Calculated properties

* NaYSSe in No. 160, (112̄0)-oriented surface, d_slab = 6.0 Å: hybrid DFT (HSE06) computed minimum vertical band gap 2.480 eV
* CaMgGe in Pnma, (100) surface, 7.4 Å film: hybrid DFT (HSE06) computed minimum vertical band gap 0.227 eV
* Cu₂O₃ in No. 43, (010)-oriented surface, d_slab = 5.9 Å: HISS computed minimum vertical band gap 2.183 eV
* BaPdS₂ in No. 63, (110)-oriented surface, d_slab = 11.3 Å: HSEsol computed minimum vertical band gap 1.649 eV
* tetragonal double perovskite Sr₂ZnWO₆, (100)-oriented surface, d_slab = 5.5 Å: hybrid DFT (HSE06) computed minimum vertical band gap 4.639 eV
* ordered Cd₀.₅Zn₀.₅Te in No. 26: HSE12 computed minimum vertical band gap 2.058 eV
* Pb₃Sn₂SeTe₄ in No. 44: DFT (r2SCAN) computed minimum vertical band gap 0.480 eV
* NbSe₄ in No. 124, (100)-oriented surface, d_slab = 5.9 Å: hybrid DFT (HSE06) (remark: doubtful) computed minimum vertical band gap 0.697 eV
* Pb₃Sn₂SSe₄ in No. 139, (100)-oriented surface, d_slab = 8.5 Å: HSEsol computed minimum vertical band gap 1.328 eV
* GaAl₂P₃ in No. 36, (010)-oriented surface, d_slab = 10.0 Å: hybrid DFT (HSE06) computed minimum vertical band gap 2.512 eV
* TeP2O6F2 in P-3, sheet, 1 layer: N12-SX computed minimum vertical band gap 5.577 eV
* ordered Ba₀.₅Sr₀.₅WO₄ in No. 119, (100)-oriented surface, d_slab = 11.8 Å: hybrid DFT (HSE06) computed minimum vertical band gap 6.195 eV
* YClBr2 in C2/m: HISS computed minimum vertical band gap 5.670 eV
* ZnAlAsS in R3m, (11-20) surface, 3.9 Å film: HISS computed minimum vertical band gap 3.747 eV
* lapieite (CuNiSbS₃), (001)-oriented surface, d_slab = 12.1 Å: hybrid DFT (HSE06) computed minimum vertical band gap 1.843 eV
* ZrS₂I₂ in No. 12, 2D sheet, N = 4 layers: DFT (LDA) computed minimum vertical band gap 1.249 eV